Calculated properties

Calculations on BaNbSbO6 (Cm) with hybrid DFT (HSE06) (remark: doubtful) yield an electron effective mass m* of 0.71 m_e.
With TASK, we obtain for MgCdSi2P4 (I-4, #82) an electron effective mass m* of 0.38 m_e.